| Compound | Space group | System | Method | Remark | Result |
|---|---|---|---|---|---|
| SrAu2Se4 | No. 88 | - | LDA | - | lattice constant a 7.363 Å; lattice constant c 12.50 Å; density 7.814 g/cm³; mean distance to the nearest neighbour 2.545 Å |
| ordered Si1.5Ge0.5C | No. 44 | uniaxial strain ε = +1.6% along [100] | GGA-PBEsol | - | lattice constant a 3.256 Å; lattice constant b 10.11 Å; lattice constant c 4.799 Å; density 3.805 g/cm³; mean distance to the nearest neighbour 1.985 Å; shortest distance from C to its first shell of neighbours 1.914 Å |
| ordered Hf0.75Zr0.25 | No. 25 | - | GGA-PBEsol | - | lattice constant a 3.172 Å; lattice constant b 5.023 Å; lattice constant c 5.482 Å; density 11.92 g/cm³; mean distance to the nearest neighbour 3.105 Å; shortest distance from Hf to its first shell of neighbours 3.102 Å |
| Ba3HfNb2O9 | No. 123 | pressure: 3 GPa | GGA-PBEsol | - | lattice constant a 4.080 Å; lattice constant c 12.28 Å; density 7.476 g/cm³; mean distance to the nearest neighbour 2.204 Å; mean distance from the Nb site to its 6 nearest neighbours 2.037 Å |
| FeCo3Ni | No. 8 | ε_biax = -0.75% in the (001) plane | GGA-PBEsol | - | lattice constant a 8.074 Å; lattice constant b 2.435 Å; lattice constant c 6.049 Å; density 9.252 g/cm³; mean distance to the nearest neighbour 2.428 Å; shortest distance from Co to its first shell of neighbours 2.421 Å |
| Li2Mn2CoO8 | C2/m | -2% biaxial strain in the (001) plane | GGA-PBEsol | doubtful | lattice constant a 9.455 Å; lattice constant b 5.484 Å; lattice constant c 5.972 Å; density 4.047 g/cm³; mean distance to the nearest neighbour 1.843 Å; shortest distance from O to its first shell of neighbours 1.815 Å |
| La4O3S3 | No. 10 | pressure: 4.5 GPa | GGA-PBEsol | - | lattice constant a 6.454 Å; lattice constant b 3.863 Å; lattice constant c 8.069 Å; density 5.818 g/cm³; mean distance to the nearest neighbour 2.509 Å; shortest distance from S to its first shell of neighbours 2.668 Å |
| AlGa2N3 | No. 36 | uniaxial strain ε = +1.2% along [010] | GGA-PBEsol | - | lattice constant a 9.436 Å; lattice constant b 5.531 Å; lattice constant c 5.116 Å; density 5.186 g/cm³; mean distance to the nearest neighbour 1.912 Å; shortest distance from N to its first shell of neighbours 1.891 Å |